Calculated properties

Within r2SCAN+rVV10, a surface Zn atom (bonded to 4 O; 1.4 Å below the adsorbate-free surface's top heavy atom) beside the adsorbed product of the step O-ZnEt* + OH → O-Zn(OH)* + Et (earlier: ZnEt2 binds at O-H and loses Et as C2H6) on hydroxylated wurtzite ZnO(0001), with 5.6 bridging OH per nm² (coverage 0.92 per nm²) (remark: the slab has an unscreened polarization field; the product may have lower forms) is found to have a shortest Zn–O bond length of 1.95 Å and a longest Zn-O bond distance of 2.10 Å.